Task: estimate the DFT-LDA result for the barium titanium phosphide BaTi2P2 (space group I4/mmm).
Answer: electronic density of states near the Fermi level (within about 0.2 eV) 0.882 states/eV per atom

Q: What does r²SCAN+SOC give for Ga5N4Sb (space group Imm2)?
A: The electronic density of states near the Fermi level (within about 0.2 eV) is 0.101 states/eV per atom.

Q: What does HSE12 give for HfPtNiSi2 (space group I-4m2)?
A: The electronic density of states near the Fermi level (within about 0.2 eV) is 0.406 states/eV per atom.

Q: What does GGA-PBEsol give for Y3Ru2Pt intermetallic (space group P4/mmm) (at the lattice parameters of Y3Ru2Ni)?
A: The electronic density of states near the Fermi level (within about 0.2 eV) is 0.346 states/eV per atom, the direction-averaged Drude plasma frequency is 4.666 eV, the c-axis Drude plasma frequency is 5.308 eV, the bulk resistivity × MFP, directional mean is 15.96 10⁻¹⁶ Ω m², the in-plane ρλ product is 17.78 10⁻¹⁶ Ω m² and the c-axis resistivity–mean free path product is 13.25 10⁻¹⁶ Ω m².

Task: estimate the GGA-PBEsol result for TiAu2Zn intermetallic (space group P4/mmm).
Answer: electronic density of states near the Fermi level (within about 0.2 eV) 0.794 states/eV per atom, Fermi velocity averaged over the Fermi surface 4.793 10⁵ m/s, shear modulus (VRH average) 34.87 GPa, Hill Young's modulus E_H 97.12 GPa, elastic constant C11 161.9 GPa and elastic constant C12 146.6 GPa

Task: estimate the DFT-LDA result for MoFe5 (space group C2/m).
Answer: electronic density of states near the Fermi level (within about 0.2 eV) 0.938 states/eV per atom, near-E_F spin polarization 7.64 % and largest single-site spin moment (m_max) 2.123 μ_B

Task: estimate the DFT-LDA result for SrAg2GaGe (space group I4mm).
Answer: electronic density of states near the Fermi level (within about 0.2 eV) 0.409 states/eV per atom

Q: What does optB88-vdW give for Ga2In3N4As (space group R3m) (+1.5% uniaxial deformation along [0001])?
A: The electronic density of states near the Fermi level (within about 0.2 eV) is 0.041 states/eV per atom.